## additional He atom in a-Ti35Si22N43, single cell, highest saddle of the easiest percolating path, neighbours Ti 1.93, Ti 2.21, N 2.25 Å, no ZPE
r²SCAN results
remark: not checked against measurements; for H in metallic glasses such barriers are mostly above the measured ones; a learned potential made the glass
activation energy for permeation per atom, referenced to gaseous He: 2.68 eV